Simulation summary

PET-OMat-S (machine-learned potential) run on Au4CoAgSn6 (P3m1) finished: ΔE_f = -0.13 eV/atom
DFT (PBE) run on ordered Mg0.5Zn0.5O (C2/m) finished: ΔE_f = -1.98 eV/atom
rev-vdW-DF2 run on ordered Sn0.25Ge1.75Pb (P3m1) (remark: doubtful: it includes the strain energy of another functional's geometry) finished: ΔE_f = 0.28 eV/atom
DFT (PBEsol) run on Sr2HfPbO6 (C2/m) finished: ΔE_f = -2.66 eV/atom
DFT (r2SCAN) run on MgGa2O4 (R3m) (remark: doubtful: it includes the strain energy of another functional's geometry) finished: ΔE_f = -2.40 eV/atom
DFT (PBEsol) run on Mn2Al2PbSi (P4mm), ferromagnetic (remark: doubtful: it includes the strain energy of another functional's geometry) finished: ΔE_f = 0.03 eV/atom
PBE+U run on EuAl2Te4 (P4/nbm) finished: ΔE_f = -1.08 eV/atom
SevenNet-l3i5 (machine-learned potential) run on MnFeAs (P4/nmm) finished: ΔE_f = -0.20 eV/atom
DFT (PBEsol) run on MoNbS4 (Cmmm) finished: ΔE_f = -0.77 eV/atom
DFT (PBE) run on L10 PtHg finished: ΔE_f = 0.01 eV/atom
rev-vdW-DF2 run on ZrPtS2Se2 (P-3m1) finished: ΔE_f = -1.03 eV/atom
PET-OMat-S (machine-learned potential) run on TaFeAl10 (P312) finished: ΔE_f = -0.13 eV/atom
vdW-DF run on ordered In0.8Al0.2Sb (R3m) finished: ΔE_f = -0.17 eV/atom
WC run on Ge6SiC5 (Cm) (remark: doubtful: it includes the strain energy of another functional's geometry) finished: ΔE_f = 0.70 eV/atom
PET-OMAD-S (machine-learned potential) run on ordered W0.5Mo0.5N (Cm) finished: ΔE_f = -0.52 eV/atom
DFT (LDA) run on W6C5 (C2/m) finished: ΔE_f = 0.06 eV/atom
vdW-DF-cx run on CaCNBi (R3m) (remark: doubtful: it includes the strain energy of another functional's geometry) finished: ΔE_f = 0.05 eV/atom
LAK run on YLuN2 (P4/mmm) finished: ΔE_f = -1.97 eV/atom
PET-OMAD-S (machine-learned potential) run on HfSiC2 (P3m1) finished: ΔE_f = -0.08 eV/atom
PET-OMat-S (machine-learned potential) run on TaCrN2 (P-6) finished: ΔE_f = -0.71 eV/atom
DFT (r2SCAN) run on 4H-carborundum finished: ΔE_f = -0.36 eV/atom; vs lab value: formation enthalpy -66.6 kJ/mol (4H)
DFT (PBE) run on AgSbSSe (R3m) (remark: doubtful: it includes the strain energy of another functional's geometry) finished: ΔE_f = -0.07 eV/atom
RPBE run on TiWPtCu (P4mm) finished: ΔE_f = -0.16 eV/atom
rVV10 run on La2Ag2Hf3O10 (I4/mmm) (remark: doubtful: it includes the strain energy of another functional's geometry) finished: ΔE_f = -2.99 eV/atom